Calculated properties

Task: estimate the r2SCAN+U result for K3FeO4 (space group Fmm2).
Answer: maximum local moment m_max 2.33 μ_B, net magnetization 0.00 T and energy gain of the FM state over the most stable alternative spin configuration -6.1 meV per magnetic atom

Q: What does VASP (PBEsol with hybrid band edges) give for GaAs (dopant: Be, doping density: 10^18.45/cm³, growth: 1000 °C at anion share 0.65)?
A: The log10 p (cm^-3) is 18.45, the decimal logarithm of the compensation charge density in cm⁻³ is 16.35 and the dopant supersaturation is -1.05 eV.

Task: estimate the DFT-r2SCAN result for the (111) surface of PaIr3 (space group Pm-3m).
Answer: work function 4.35 eV

Task: estimate the r2SCAN+rVV10, against HSE06's band edges result for a Se atom occupying a Br lattice site (SeBr) in CuBeBr3 (space group P42/mnm, no. 136).
Answer: acceptor CTL w.r.t. VBM 1.67 eV and depth of the defect's deepest level from the nearer band edge 1.67 eV

Task: estimate the HSE (33% exact exchange) defect and phase energies with PBEsol corrections in mass action result for GaAs (dopant: Zn, doping density: 10^18.65/cm³, growth: 900 °C at anion share 0.5).
Answer: dopant supersaturation -0.696 eV

Task: estimate the r2SCAN+rVV10 result for GaZrSe (space group P4/nmm).
Answer: volume 19.2 Å^3/atom

Task: estimate the DFT-r2SCAN result for CuNbS2 (space group P63mc).
Answer: formation energy -0.98 eV atom⁻¹

Q: What does DFT-r2SCAN give for ThRh2(21-30) (space group P63/mmc, no. 194)?
A: The γ_surf is 1.38 J/m2.